Simulation summary

[hybrid DFT (HSE06)] Cd2GeSiAs4 (I-4, No. 82): theoretical E_g^dir = 0.918 eV, direction-averaged hole mass m_h (harmonic mean) = 0.132 m0
[ωB97X] ZrPd2O6 (zirconium palladium oxide) (P-31m, No. 162): theoretical E_g^dir = 7.785 eV
[DFT (LDA)] InGa3As4 (indium gallium arsenide) (Pmm2, No. 25), biaxially strained by -0.5% in the (010) plane (remark: doubtful: the gap is so narrow that the bands may be crossed or inverted): theoretical E_g^dir = 0.134 eV [lab value: In0.25Ga0.75As (alloy, F-43m): band gap = 1.18 eV (film, strained on GaAs, optical measurement)]
[M08-HX] Ga4Te3Se (P3m1, No. 156), under 1.5 GPa: theoretical E_g^dir = 3.473 eV
[HISS] SbNS2Cl6 (Immm, No. 71), under 2 GPa: theoretical E_g^dir = 3.152 eV
[WC] NaTlS2 (sodium thallium sulfide) (R3m, No. 160): theoretical E_g^dir = 0.673 eV
[hybrid DFT (HSE06)] CaTeO4 (P2/c, No. 13): theoretical E_g^dir = 3.986 eV, direction-averaged hole mass m_h (harmonic mean) = 3.156 m0, G_Hill = 53.26 GPa, VRH-averaged elastic modulus E = 137.4 GPa, Poisson's ratio ν_H in the Hill approximation = 0.290, speed of sound (longitudinal, polycrystalline) = 6.082 km/s
[r2SCAN+D3(BJ)-ATM] Li4OBr2 (I4/mmm, No. 139): theoretical E_g^dir = 5.748 eV